DFT results

[r²SCAN] Ni4Nb4TaP4 in No. 87: real part of the dielectric constant at a wavelength of 633 nm = 5.6, imaginary part of the dielectric constant at a wavelength of 633 nm = 23